Calculated properties

crystal & theory & remark & adatom-surface atom exchange rate per path at 25 °C [s⁻¹] & adatom-surface atom exchange rate per path at 100 °C [s⁻¹] & adatom-surface atom exchange rate per path at 250 °C [s⁻¹] & adatom-surface atom exchange rate per path at 400 °C [s⁻¹] \\
\hline
a single Mo adatom on Cu(100) with Ge in a quarter of its top layer & transition-state theory on r2SCAN+rVV10 & not checked against measurements; the adatom is metastable, as it's lower once it enters or rearranges the surface; the added element's arrangement is assumed; the prefactor is assumed, and may be tenfold off & 89000 & 2.9e+06 & 1.6e+08 & 1.4e+09 \\
lone Ru adatom on two epitaxial Ag monolayers strained to the in-plane lattice of the underlying W(110) & transition-state theory on r2SCAN+rVV10 & not checked against measurements; a lower route may have been missed; the adatom is partly embedded, or the surface buckles under it; probably depends on the cell's size; the added element's arrangement is assumed; the prefactor is assumed, and may be tenfold off & 0.071 & 38 & 50000 & 2.7e+06 \\
single Ru adatom on the Mo(110) surface alloy with 25 at.% Cu in the outermost layer & transition-state theory on RPBE with r2SCAN+rVV10's prefactor & not checked against measurements; the added element's arrangement is assumed; the prefactor is assumed, and may be tenfold off & 0.00018 & 0.29 & 1300 & 140000 \\
single Ru atom adsorbed on Rh(110) & transition-state theory on r2SCAN+rVV10 with PBEsol's prefactor & this method missed its lab check on barriers; functionals disagree on its spin; the slab's magnetism may be an artefact; the prefactor is assumed, and may be tenfold off & 0.16 & 64 & 58000 & 2.5e+06 \\
single Rh atom adsorbed on Ir(110) & transition-state theory on RPBE with PBEsol's prefactor & the same calculation in r2SCAN+rVV10 missed its lab check on barriers; the prefactor is assumed, and may be tenfold off & 2.6e-08 & 0.00024 & 7.6 & 2400 \\
single Ru adatom on the Ru(10-10) surface & transition-state theory on r2SCAN+rVV10 with PBEsol's prefactor & this method missed its lab check on barriers; functionals disagree on its spin; the slab's magnetism may be an artefact; the prefactor is assumed, and may be tenfold off & 1.3e-18 & 2e-12 & 2.3e-05 & 0.18 \\
single Ru adatom on the Ta(110) surface alloy with 25 at.% Ga in the outermost layer & transition-state theory on RPBE with r2SCAN+rVV10's prefactor & not checked against measurements; the added element's arrangement is assumed; the prefactor is assumed, and may be tenfold off & 0.090 & 49 & 64000 & 3.4e+06 \\
single Ru adatom on the Co(0001) surface alloy with 25 at.% Mg in the outermost layer & transition-state theory on r2SCAN+rVV10 with RPBE's prefactor & not checked against measurements; the added element's arrangement is assumed; the prefactor is assumed, and may be tenfold off & 1.1e-12 & 9.5e-08 & 0.039 & 50 \\